Computed values

The Al–vacancy complex (Al_{Zr}–V_{O}) in monoclinic zirconium oxide (charge +2, spin 1/2, on the O site with 3 Zr at a mean 2.09 Å, about C1 symmetry, nucleus: Zr with 6 O at 2.02 to 2.22 Å, 2.15 Å from the atom with the most spin) was studied in HSE06 (remark: the isotropic part lacks core polarization), where its axial ⁹¹Zr hyperfine coupling b (A∥ = a + 2b) equals 0.54 MHz.